Simulation summary

Au2 Sb1 Sn1 [R-3m]
functional: GGA-PBEsol
incompressibility: 91 GPa

Cs1 K2 O8 P2 Yb1 [P-3m1], neutral missing K atom (VK), cell size N_atoms = 28
functional: GGA-PBEsol
average outward relaxation of the first-neighbor shell around the defect: 0.020 Å
displacement d_max of the most displaced host atom: 0.100 Å

Au2 Cu2 Sb1 Sn1 [I4mm], (1 0 0) face, thickness t = 4.2 Å
functional: r²SCAN
surface energy per unit area: 0.69 J m-2

In3 Pd2 Sr2 [C2/m], (0 0 1) face, thickness t = 13.9 Å
functional: HSE
workfunction: 3.65 eV

Pt3 Sn1 Sr2 [R-3m], neutral missing Sr atom (VSr), 24-atom simulation cell, with respect to the elemental phases
functional: HSE
remark: doubtful: it includes the strain energy of another functional's geometry
formation enthalpy: 1.39 eV

B1 C1 Cu1 Y1 [P4/nmm]
functional: DFT-LDA
electronic density of states near the Fermi level (within about 0.4 eV): 0.277 states/eV per atom

Pd4 Sb4 Sr3 [Pmmm], neutral Sr interstitial (Sr_i), cell size N_atoms = 33
functional: TM
electronic density of states near the Fermi level (within about 0.4 eV): 0.333 states/eV per atom

TiRuGe [Pnma]
functional: r²SCAN
electronic density of states near the Fermi level (within about 0.4 eV): 0.457 states/eV per atom